Simulation summary

PbGeAsO₆ (P312) by r2SCAN+rVV10 → plasma frequency along a 2.59 eV, plasma frequency along b 2.59 eV, plasma frequency along c 3.52 eV, highest plasma frequency of any direction 3.52 eV
Cd2GaF7 (Pnma) by G0W0 with the Bethe-Salpeter equation (from r2SCAN) → calculated optical gap by G0W0 and the Bethe-Salpeter equation 6.49 eV, energy of the lowest direct exciton by G0W0 and the Bethe-Salpeter equation 6.56 eV, calculated binding energy of the exciton that the optical gap counts 0.93 eV
Cd3Zn5Br16 (C2), (110) surface by r2SCAN+rVV10 (remark: may be polar) → surface energy 0.37 J/m2
KCdAs (Pbca) by DFT-r2SCAN → density 4.22 g/cm³, energy above competing phases 79 meV/atom, cohesive energy 2.08 eV/atom